Computed values

Compound  Space group  Case  Method  Remark  Result
Ru₈GeSi₇  No. 123  neutral V_Si defect (site 1 of 5), 32-atom cell  HISS  -  N(E) within ~0.4 eV of EF 0.150 states/eV per atom
CuNiZn₂Ge  No. 10  -  r2SCAN meta-GGA  -  N(E) within ~0.4 eV of EF 0.267 states/eV per atom
TaSi₃Ge₄  No. 215  -  vdW-DF  -  N(E) within ~0.4 eV of EF 0.511 states/eV per atom; maximum zone-centre phonon frequency ω_max of the modelled cell 342.0 cm^-1; energy of mixing ΔE_mix (reference states: SiGe and TaGe, both in space group F-43m) 125.5 meV per atom
Co3Ni5Cu2  P3m1  -  DFT-LDA  -  N(E) within ~0.4 eV of EF 1.153 states/eV per atom; spin polarization around the Fermi energy -62.97 %; maximum local spin moment 1.639 Bohr magnetons
Pt₃Sn₄  No. 166  -  DFT (PBEsol)  -  N(E) within ~0.4 eV of EF 0.328 states/eV per atom; G_Hill 39.09 GPa; isotropic Young's modulus in the Voigt–Reuss–Hill (VRH) scheme 106.3 GPa; single-crystal elastic constant C11 172.1 GPa; single-crystal elastic constant C12 113.1 GPa; single-crystal elastic constant C13 84.44 GPa
Hf₂WCr₃  No. 166  Zr_Hf defect, 25% Zr  optB86b-vdW  -  N(E) within ~0.4 eV of EF 0.716 states/eV per atom
Cs₂Cd₂AsBi  No. 99  Ga_Cd defect, 1 in 8  HSE12  -  N(E) within ~0.4 eV of EF 0.066 states/eV per atom
Al₃GaN₂PSb  No. 38  -  DFT (PBEsol)  -  N(E) within ~0.4 eV of EF 0.195 states/eV per atom; energy of mixing ΔE_mix (reference states: Ga₄N₂PSb and Al₄N₂PSb, both in space group Amm2) -1.167 meV per atom
VRuFePt  No. 47  -  r2SCAN meta-GGA  doubtful  N(E) within ~0.4 eV of EF 0.742 states/eV per atom; spin polarization around the Fermi energy -43.98 %; maximum local spin moment 3.139 Bohr magnetons
Hf5CuSb3  P63/mcm  -  r2SCAN+D3(BJ)-ATM+SOC  -  N(E) within ~0.4 eV of EF 0.500 states/eV per atom
Ta₃Mo  No. 225  neutral V_Mo defect, 32-atom cell  r2SCAN meta-GGA  -  N(E) within ~0.4 eV of EF 1.053 states/eV per atom
NbS  No. 164  -  r2SCAN+rVV10  -  N(E) within ~0.4 eV of EF 0.599 states/eV per atom